| formula | symmetry | system | functional | volume [Å³/atom] |
|---|---|---|---|---|
| ZnCdSeTe | P3m1 | 3 + 3 superlattice | DFT (PBEsol) | 27.9 |
| ordered ZrS₁.₅Te₀.₅ | C2, #5 | - | DFT (r2SCAN) | 34.0 |
| In₂Al₂AsPSb₂ | Pmm2, #25 | 2 + 2 superlattice | PET-MAD-S 1.6 (machine-learned potential) | 28.0 |
| ordered Hf₀.₅Ti₀.₅O₂ | I4̄m2, #119 | 1 + 1 superlattice | SevenNet-l3i5 (machine-learned potential) | 13.0 |
| VMoN2 | P-3m1 | - | DFT (PBE) | 9.4 |
| CuAu-ordered GaAlAs2 | P-4m2 | - | MACE-MPA-0+D3(BJ) (machine-learned potential) | 22.9 |
| ordered W₀.₂₅Mo₀.₇₅ | P4/mmm, #123 | - | DFT (PBE) | 15.8 |
| AlInGaP₃ (aluminum indium gallium phosphide) | Pm, #6 | 1 + 1 superlattice | GFN1-xTB (tight binding) | 23.1 |
| K₂La₂BiSb (potassium lanthanum bismuth antimonide) | Imm2, #44 | 1 + 1 superlattice | DFT (PBE) | 37.8 |
| MnCoAs2P2 | P2 | 2 + 2 superlattice | DFT (PBEsol) | 13.8 |
| HfZrTi2Nb2N6 | P3m1 | 1 + 1 superlattice | AM05 | 10.5 |
| ThSiTe | I4/mmm | - | DFT (r2SCAN) | 26.9 |
| ordered Sn₀.₅Ge₀.₂₅Si₀.₂₅ | P4̄m2, #115 | - | DFT (PBEsol) | 27.7 |
| MoSSe | P-6m2 | - | PET-OMAD-S+D3(BJ) (machine-learned potential) | 17.4 |
| La₂AlGaO₆ (lanthanum aluminum gallium oxide) | P4/mmm, #123 | 2 + 2 superlattice | SevenNet-l3i5 (machine-learned potential) | 11.5 |
| Cd₃HgS₂Te₂ | P3m1, #156 | - | Stillinger-Weber (force field) | 29.1 |